First-principles data

At the PBEsol level, Pb incorporated on the Ag sublattice in Ag2Ti3 (space group I4/mmm, tetragonal) (substituted fraction x = 1/18) (remark: doubtful) shows a ΔE_sub of 0.2 eV.
According to r²SCAN, a neutral Zn vacancy in SrZn2F6 (space group C2/m) (36-atom cell) has a calculated largest eigenvalue gap in the neighborhood of the Fermi level of 5.491 eV and a calculated energy gap between occupied and unoccupied states of 0.000 eV.
According to LDA, a (110) surface slab of AlAu2Ti (thickness ~9 Å, Tl replacing the outermost Al atoms) has a calculated VBM–CBM gap of 0.0 eV.
According to r²SCAN, the (11-20) facet of Ga2Zn2Ca2Ba (space group R-3m, rhombohedral) (slab thickness = 4.5 Å) has an E_vac − E_F of 2.7 eV.
According to SevenNet-l3i5 (machine-learned potential), La2SbO2 (space group I4/mmm) has an average volume per atom of 23 Å^3/atom.
According to r2SCAN+rVV10, Cu incorporated on the Zn sublattice (site 3 of 4) in Zn4Cd4S7Se (space group P3m1, trigonal) (substituted fraction x = 1/12) (remark: doubtful: it includes the strain energy of another functional's geometry) has a ΔE_sub of 2.0 eV.
At the PET-OMat-S (machine-learned potential) level, Cr2Sr3O8 (space group C2, monoclinic) shows a minimum optical phonon frequency ω_min at the Γ point (imaginary modes negative) of -50.34 cm⁻¹.
According to r2SCAN-L, Ti substituting for Al in WAl12 (space group Im-3) (8.33% Ti) has a DOS near E_F (about ±0.4 eV) of 0.487 states/eV per atom.
According to HSE06, the (110) facet of Zn3Pd2Ti (space group P4mm, tetragonal) (slab thickness = 4.5 Å) has a calculated VBM–CBM gap of 0.0 eV.
At the HSE06 level, a neutral H interstitial defect in Sn3AlIr4La2 (space group P-4m2, tetragonal) (supercell size: 30 atoms) shows a DOS near E_F (about ±0.4 eV) of 0.458 states/eV per atom.
According to WC, the neutral Zn vacancy (6-fold site) in Zn3Au9La (space group P-1, triclinic) (supercell size: 26 atoms) has a DOS near E_F (about ±0.4 eV) of 0.331 states/eV per atom.
According to HISS, Ni6Fe (space group R-3, rhombohedral) has a DOS near E_F (about ±0.2 eV) of 0.280 states/eV per atom, a spin polarization near the Fermi level of -31.17 % and a highest spin moment of any atom of 3.433 Bohr magnetons.
At the r²SCAN level, a neutral Si vacancy (next to 1 C) in Si7C4Ge3 (space group R3) (42-atom cell, from the pure elements) shows a defect formation energy of 2.2 eV.
According to r2SCAN+rVV10, the (001) facet of NiZrGe (space group Pnma, orthorhombic) (slab thickness = 7.3 Å) has a γ_surf of 2.7 J/m^2.
At the PBEsol level, EuGa4 (space group I4/mmm) shows a spin polarization near the Fermi level of 68.36 % and a highest spin moment of any atom of 6.821 Bohr magnetons.
At the PBEsol level, the neutral Ta vacancy (site 2 of 3) in PdNb6Ta5 (space group Immm, orthorhombic) (24-atom simulation cell, with respect to the elemental phases) (remark: doubtful: it relaxed to a cell whose proportions differ from the given one's by over 8%) shows a defect formation energy of 2.5 eV.